Calculated properties

formula	system	functional	remark	d<sub>min</sub>(Ru–Ru) [Å]	longest Ru-Ru bond distance [Å]	Ru–Cl bond length to the adsorbate [Å]
(2×2)-O_hcp/Ru(0001) at θ_O = 0.25	surface Ru atom (bonded to 9 Ru, and to Cl of the adsorbate; 1.2 Å below the adsorbate-free surface's top heavy atom; one of 3 alike) beside reacted SiMe2Cl2 (split into C2H6ClSi (on O and Ru) and Cl (on Ru)), adsorbed at an areal density of 0.99/nm²	r2SCAN+rVV10	other products may be lower	2.56	2.75	2.45